compound & symmetry & theory & volume [Å³ per atom] \\
\hline
Pb$_3$Sn$_3$S$_3$TeSe$_2$ & Cm, #8 & PBE & 28.4 \\